4H-SiC (P63mc), Be on Si's site next to Mg on Si's site, in its lowest form at each charge by DFT-HSE06 (remark: the spin is unsure; not checked against measurements) → ΔE_f (q = -2, E_F = E_VBM) at a hydrostatic volume change ΔV/V_0 = -1.5% 118 meV, ΔE_f (q = -2, E_F = E_VBM) at a hydrostatic volume change ΔV/V_0 = +1.5% -129 meV, change in defect formation energy at -2% biaxial strain in the (001) plane for charge state -2, with the Fermi level at the VBM -147 meV, formation energy at -1% strain under [100] uniaxial stress relative to the unstrained crystal, charge state -2, energetically most favourable orientation, Fermi level at the valence band maximum -262 meV, formation energy at +1% strain under [100] uniaxial stress relative to the unstrained crystal, charge state -2, energetically most favourable orientation, Fermi level at the valence band maximum -186 meV
cubic zinc monoselenide, gold substitutional on zinc, ground-state configuration in each charge state by DFT-HSE06 (remark: not checked against measurements) → ΔE_f (q = +1, E_F = E_VBM) at a hydrostatic volume change ΔV/V_0 = -1.5% 44 meV, ΔE_f (q = +1, E_F = E_VBM) at a hydrostatic volume change ΔV/V_0 = +1.5% -43 meV, E_f(ε) − E_f(0) for charge state q = +1 with E_F at the VBM, biaxial strain ε = -2% in the (001) plane, most favorable orientation 7 meV, formation energy at -1% strain under [110] uniaxial stress relative to the unstrained crystal, charge state +1, energetically most favourable orientation, Fermi level at the valence band maximum 43 meV, formation energy at +1% strain under [110] uniaxial stress relative to the unstrained crystal, charge state +1, energetically most favourable orientation, Fermi level at the valence band maximum -29 meV
alpha-aluminium oxide (R-3c, rhombohedral), gallium–hafnium complex (Ga_Al–Hf_Al), ground-state configuration in each charge state by DFT-HSE06 (remark: not checked against measurements) → ΔE_f (q = +1, E_F = E_VBM) at a hydrostatic volume change ΔV/V_0 = -1.5% 324 meV, ΔE_f (q = +1, E_F = E_VBM) at a hydrostatic volume change ΔV/V_0 = +1.5% -313 meV, change in defect formation energy at -2% biaxial strain in the (001) plane for charge state +1, with the Fermi level at the VBM 828 meV, change in defect formation energy at +2% biaxial strain in the (001) plane for charge state +1, with the Fermi level at the VBM -556 meV, ΔE_f (q = +1, E_F = E_VBM) at -1% strain under uniaxial stress along [100] 142 meV, ΔE_f (q = +1, E_F = E_VBM) at +1% strain under uniaxial stress along [100] -101 meV
diamond cubic elemental silicon, sulfur–tin complex (S_Si–Sn_Si), ground-state configuration in each charge state by DFT-HSE06 → ΔE_f (q = +2, E_F = E_VBM) at a hydrostatic volume change ΔV/V_0 = -1.5% 105 meV, ΔE_f (q = +2, E_F = E_VBM) at a hydrostatic volume change ΔV/V_0 = +1.5% -104 meV, E_f(ε) − E_f(0) for charge state q = +2 with E_F at the VBM, biaxial strain ε = -2% in the (001) plane, most favorable orientation 353 meV, E_f(ε) − E_f(0) for charge state q = +2 with E_F at the VBM, biaxial strain ε = +2% in the (001) plane, most favorable orientation 148 meV, formation energy at -1% strain under [110] uniaxial stress relative to the unstrained crystal, charge state +2, energetically most favourable orientation, Fermi level at the valence band maximum 186 meV, formation energy at +1% strain under [110] uniaxial stress relative to the unstrained crystal, charge state +2, energetically most favourable orientation, Fermi level at the valence band maximum 35 meV